DFT results

Formula & Symmetry & Case & Theory & Result \\
\hline
cheremnykhite (Pb$_3$Zn$_3$V$_2$TeO$_{14}$) & - & - & r2SCAN & average Bader volume per Pb atom 23.5 Å^3; average Bader volume per Zn atom 10.3 Å^3; average Bader volume per V atom 7.6 Å^3; average Bader volume per Te atom 8.4 Å^3; average Bader volume per O atom 15.0 Å^3 \\
Pd-Cu-In compound Pd$_5$CuIn$_2$ & Pbam, orthorhombic & - & r2SCAN & average Bader volume per Pd atom 16.8 Å^3; average Bader volume per Cu atom 12.1 Å^3; average Bader volume per In atom 14.6 Å^3 \\
Ca11Si9As16 & P1 & - & r2SCAN & electron effective mass at 14° from [110] 0.44 m_0; electron m* at 20° relative to the a axis 0.77 m_0; electron effective mass at 4° from the normal to the ab plane 2.0 m_0 \\
C$_{10}$H$_6$Br$_4$Cl$_2$CoN$_2$ & P-4b2, tetragonal & - & r2SCAN+rVV10 & VB1–VB2 splitting in the spin channel of the VBM 0.00 eV \\
YBi$_3$O$_6$ (yttrium bismuth oxide) & R-3, rhombohedral & - & GW (G0W0 from r2SCAN) & theoretical band gap E$_g$ 3.8 eV \\
La3Rh2(CN)2N & I4/mmm & - & r2SCAN & Re(ε) at 633 nm 7.8; ε$_2$ at 633 nm 5.8 \\
Y$_{12}$Al$_7$As (yttrium aluminum arsenide) & I4/mcm, tetragonal & - & r2SCAN & E$_{form}$ -0.5 eV atom⁻¹ \\
C20H12Cl2N2 & P-1 & - & r2SCAN+rVV10 shifted to the HSE06 gap & index of refraction at 589 nm for light polarized 30° from the c-axis 1.66; index of refraction at 589 nm along a principal axis tilted 53° from a 2.03; refractive index for 589 nm light polarised at an angle of 34° to the b-axis 2.35 \\
LuRuB$_4$ (lutetium ruthenium boride) & Pbam, orthorhombic & - & r2SCAN & Re(ε) at 633 nm 9.5; ε$_2$ at 633 nm 15 \\
CrNi$_{14}$Si (chromium nickel silicide) & P4/mmm, tetragonal & - & r2SCAN & average QTAIM charge of Cr 0.85 e; average QTAIM charge of Ni -0.09 e; average QTAIM charge of Si 0.38 e \\
rhombohedral K$_2$Sn$_2$O$_3$ & - & Sn-119 Moessbauer spectrometry & r2SCAN & Sn isomer shift δ (vs. CaSnO$_3$ or SnO$_2$) 2.10 mm/s; ΔE$_Q$(Sn) 1.85 mm/s; V$_{zz}$(Sn) -22.4 ×10²¹ V/m²; asymmetry parameter of the electric field gradient at Sn 0.00 \\
RaLaCl4 & C2/c & - & r2SCAN+rVV10 & ε$_2$ at 0.5 eV excluding the intraband (Drude) term 0.41; ε$_2$ at 0.75 eV excluding the intraband (Drude) term 0.37; ε$_2$ at 1 eV excluding the intraband (Drude) term 0.32; ε$_2$ at 1.25 eV excluding the intraband (Drude) term 0.33; ε$_2$ at 1.5 eV excluding the intraband (Drude) term 0.50; ε$_2$ at 2 eV excluding the intraband (Drude) term 2.6 \\
sulvanite-type Cu$_3$VTe$_4$ & P-43m, cubic & - & HSE06 & theoretical smallest valence-to-conduction band separation at the same k-point 1.34 eV; theoretical E$_g$^SOC 0.99 eV; theoretical min. direct gap (incl. SOC) 1.35 eV \\
Ruddlesden–Popper Cs$_3$Cd$_2$Cl$_7$ & - & - & r2SCAN+rVV10 & m$_e$* 0.49 m_0 \\
CuZn$_2$WO$_6$ (copper zinc tungsten oxide) & P1, triclinic & - & r2SCAN+U & Cu spin moment magnitude (with SOC) 0.70 Bohr magnetons \\
HfRhAu & P4/nmm & - & r2SCAN & ε$_2$ at 0.5 eV excluding the intraband (Drude) term 42; ε$_2$ at 0.75 eV excluding the intraband (Drude) term 38; ε$_2$ at 1 eV excluding the intraband (Drude) term 28; ε$_2$ at 1.25 eV excluding the intraband (Drude) term 16; ε$_2$ at 1.5 eV excluding the intraband (Drude) term 12; ε$_2$ at 2 eV excluding the intraband (Drude) term 8.8 \\